We ran a test of r2SCAN's magnetic order (no splitting calculated) on Li2OsF6 (P4_2/mnm) and found that its average altermagnetic spin splitting (HSE06) is 0.000 eV.